Calculated properties

Cs2Li2GeO4 (space group P-1) by r²SCAN -> 44 component of the elastic stiffness tensor in Voigt notation 22.6 GPa, 55 component of the elastic stiffness tensor in Voigt notation 21.6 GPa, 66 component of the elastic stiffness tensor in Voigt notation 21.4 GPa, 14 component of the elastic stiffness tensor in Voigt notation -1.8 GPa, 15 component of the elastic stiffness tensor in Voigt notation 4.6 GPa, 16 component of the elastic stiffness tensor in Voigt notation -1.3 GPa
Cu3Mo2O9 (space group No. 2) by r²SCAN -> 24 component of the elastic stiffness tensor in Voigt notation -11.4 GPa, 25 component of the elastic stiffness tensor in Voigt notation 6.9 GPa, 26 component of the elastic stiffness tensor in Voigt notation -12.7 GPa, 34 component of the elastic stiffness tensor in Voigt notation -17.6 GPa, 35 component of the elastic stiffness tensor in Voigt notation 10.9 GPa, 36 component of the elastic stiffness tensor in Voigt notation -21.7 GPa
AuSnTe (space group No. 31) by r2SCAN+rVV10 -> 11 component of the elastic stiffness tensor in Voigt notation 102 GPa, 12 component of the elastic stiffness tensor in Voigt notation 58.8 GPa, 13 component of the elastic stiffness tensor in Voigt notation 48.8 GPa, 22 component of the elastic stiffness tensor in Voigt notation 92.2 GPa, 23 component of the elastic stiffness tensor in Voigt notation 67.6 GPa, 33 component of the elastic stiffness tensor in Voigt notation 115 GPa
C9H14N3O10S3Sm (space group No. 2) by r2SCAN+rVV10 -> 44 component of the elastic stiffness tensor in Voigt notation 11.8 GPa, 55 component of the elastic stiffness tensor in Voigt notation 8.7 GPa, 66 component of the elastic stiffness tensor in Voigt notation 13.3 GPa, 14 component of the elastic stiffness tensor in Voigt notation 5.6 GPa, 15 component of the elastic stiffness tensor in Voigt notation -1.6 GPa, 16 component of the elastic stiffness tensor in Voigt notation 4.1 GPa
La2Mn2Ge2N (space group No. 12) by r²SCAN -> 44 component of the elastic stiffness tensor in Voigt notation 66.1 GPa, 55 component of the elastic stiffness tensor in Voigt notation 44.9 GPa, 66 component of the elastic stiffness tensor in Voigt notation 52.6 GPa, 15 component of the elastic stiffness tensor in Voigt notation -4.7 GPa, 25 component of the elastic stiffness tensor in Voigt notation -1.0 GPa, 35 component of the elastic stiffness tensor in Voigt notation -18.9 GPa
CaAg10Al2 (space group No. 69) by r²SCAN -> 44 component of the elastic stiffness tensor in Voigt notation 43.1 GPa, 55 component of the elastic stiffness tensor in Voigt notation 25.4 GPa, 66 component of the elastic stiffness tensor in Voigt notation 20.0 GPa
C2H6O6Zn (space group No. 14) by r2SCAN+rVV10 -> 46 component of the elastic stiffness tensor in Voigt notation -2.5 GPa
ZnInAlTe2Se2 (space group P1) by r2SCAN+rVV10 -> 44 component of the elastic stiffness tensor in Voigt notation 28.5 GPa, 55 component of the elastic stiffness tensor in Voigt notation 27.6 GPa, 66 component of the elastic stiffness tensor in Voigt notation 33.9 GPa, 14 component of the elastic stiffness tensor in Voigt notation 0.8 GPa, 15 component of the elastic stiffness tensor in Voigt notation -0.9 GPa, 16 component of the elastic stiffness tensor in Voigt notation -1.1 GPa
V12CrGa3 (space group No. 47) by r²SCAN -> 44 component of the elastic stiffness tensor in Voigt notation 69.9 GPa, 55 component of the elastic stiffness tensor in Voigt notation 68.1 GPa, 66 component of the elastic stiffness tensor in Voigt notation 70.7 GPa
Sr8Pd2Pt (space group No. 12) by r²SCAN -> 46 component of the elastic stiffness tensor in Voigt notation 3.7 GPa
YAg2ScSe4 (space group No. 10) by r²SCAN -> 46 component of the elastic stiffness tensor in Voigt notation -8.5 GPa
Y2PdPt3In2 (space group P3m1) by r²SCAN -> 11 component of the elastic stiffness tensor in Voigt notation 187 GPa, 12 component of the elastic stiffness tensor in Voigt notation 120 GPa, 13 component of the elastic stiffness tensor in Voigt notation 92.0 GPa, 33 component of the elastic stiffness tensor in Voigt notation 170 GPa, 44 component of the elastic stiffness tensor in Voigt notation 42.2 GPa, 14 component of the elastic stiffness tensor in Voigt notation -1.0 GPa